Formula	System	Method	Remark	Result
BCl₃ adsorbed on the clean C54 TiSi₂(001) surface	adsorbed without dissociation, 0.64/nm²	optB88-vdW	the thin slab distorts; the surface is metastable, as it has a lower form	shortest Cl_ads–Ti_surf bond distance 2.64 Å
Si2Cl6 adsorbed on bare TiN(111), ending in Ti	coverage 1.08 per nm², intact	r2SCAN+rVV10	the slab's magnetism is unchecked; the slab's magnetism is probably much exaggerated; at best metastable, as a reacted form is lower in r2SCAN+rVV10	shortest Cl_ads–Ti_surf bond distance 2.63 Å; largest change in Si–Cl bond distance upon adsorption 0.041 Å; maximum adsorption-induced Si–Si bond length change 0.009 Å